1. YPd3Au2 (No. 65): r²SCAN mean Y Bader volume 13.0 Å³, mean Pd Bader volume 17.4 Å³, mean Au Bader volume 19.4 Å³
2. Na3OCl (Pm-3m): r²SCAN mean Na Bader volume 9.6 Å³, mean O Bader volume 21.5 Å³, mean Cl Bader volume 38.8 Å³